A complex of a Mg atom occupying a Ga lattice site and a Mn atom occupying a Ga lattice site in GaN (charge 0, spin 3/2, about Cs symmetry, nucleus: Ga with 4 N at 1.94 to 1.98 Å, 3.18 Å from the atom with the most spin, mean of 2 alike) was studied in HSE06 (remark: the isotropic part lacks core polarization), where its ⁶⁹Ga A-tensor eigenvalue of least magnitude equals 28.0 MHz, its ⁶⁹Ga principal hyperfine coupling constant (second largest in magnitude) equals 28.1 MHz and its largest-magnitude principal value of the ⁶⁹Ga hyperfine tensor equals 33.4 MHz.